When Co5 Ni4 Pt4 (No. 87) is calculated with EAM (force field), the average volume per atom is 11.9 Å3/atom.

We ran r2SCAN on a (0 0 1)-oriented surface of Sn1 Ti2 (No. 62) (17.1 Å film) and found that its surface energy is 1.83 J m⁻².

When Ge2 La1 Nd1 Ni4 Sb2 (No. 74) is calculated with SevenNet-l3i5 (machine-learned potential), the formation enthalpy is -0.73 eV atom⁻¹.

We ran r2SCAN on a (11-20)-oriented surface of As1 C2 Hf4 Te1 (No. 187) (5.1 Å film) and found that its work function is 3.88 eV.

When a (1 0 0)-oriented surface of Ba1 Mo1 O4 (No. 11) (13.8 Å film) is calculated with HISS+SOC, the VBM depth below vacuum is 7.86 eV.

When a neutral Rh monovacancy (site 2 of 3) in Rh5 W3 (No. 38) (32-atom cell, W-rich) is calculated with PBEsol, the E_f is 2.76 eV.

When Cl5 Cs2 In1 (No. 107) is calculated with r2SCAN, the elastic stiffness coefficient c44 is 6.02 GPa, the Hill-averaged Poisson ratio is 0.311, the polycrystalline longitudinal sound velocity is 2.356 km/s, the S-wave velocity of the polycrystalline material is 1.235 km/s and the Debye temperature from elastic wave velocities is 124.0 K.

We ran N12 on a neutral Sc monovacancy in Sc1 Y2 Zn1 (No. 99) (32-atom cell) and found that its average DOS within approximately ±0.4 eV of the Fermi level is 1.325 states/eV per atom.

When Y3ZrIr8 (Cm) is calculated with r2SCAN-L, the average DOS within approximately ±0.4 eV of the Fermi level is 0.706 states/eV per atom.

We ran vdW-DF-cx on a (0 1 0)-oriented surface of Au1 Na1 Se2 (No. 14) (8.4 Å film) and found that its calculated direct gap E_g,dir is 0.305 eV.

When a (11-20) film of Ta3TiC4 (about 8 Å thick ({110} on the underlying cubic axes), with Nb for the outermost Ta) is calculated with PBEsol, the mean nearest-neighbour (NN) spacing is 2.116 Å, the distance between the outermost atomic planes is 6.284 Å and the distance from a substituted site to the nearest host atom in the film is 2.076 Å.

When a Sc atom occupying a Te lattice site in O2 Te1 (No. 15) (1 in 8) is calculated with PET-MAD-S 1.6 (machine-learned potential) (remark: doubtful: it includes the strain energy of another functional's geometry), the substitution energy E_sub is -5.25 eV.

When a neutral Cd vacancy (site 2 of 3) in Cd6S5Se (P31m) (36-atom cell) is calculated with DD-RSH-CAM, the calculated widest gap in the density of states around E_F is 1.493 eV and the largest atomic spin magnetic moment is 0.462 μ_B.

When RhPd3 (I4/mmm) is calculated with OFR2, the calculated band gap E_g is 0.00 eV.

When Al2 As5 Sc4 Se1 (No. 1) is calculated with MACE-MPA-0 (machine-learned potential), the formation enthalpy is -0.98 eV atom⁻¹.

We ran r2SCAN on the (110) surface of LaTa2Ru3 (P4/mmm) (8.9 Å film) and found that its average DOS within approximately ±0.2 eV of the Fermi level is 0.935 states/eV per atom.